First-principles data

transition state of the gas-phase protolysis Co(EtCp)2 + N2H4 → Co(NH2NH)(EtCp) + EtCpH, doublet path; EtCpH: 1-ethylcyclopentadiene by ωB97X-D3(BJ) → length of the forming H–C bond 1.21 Å, Mayer bond order of the forming H-C bond 0.67
Sn(CH3)2(OH)2 + H2O → Sn(CH3)(OH)3 + CH4 TS (protolysis, gas phase), reaction path with 2S+1 = 1 by ωB97X-D3(BJ) → length of the forming H–C bond 1.37 Å, Mayer bond order of the forming H-C bond 0.49
the transition state of the gas-phase protolysis SiCl3CH3 + HCl → SiCl4 + CH4, singlet path by ωB97X-D3(BJ) → length of the forming H–C bond 1.26 Å, Mayer bond order of the forming H-C bond 0.46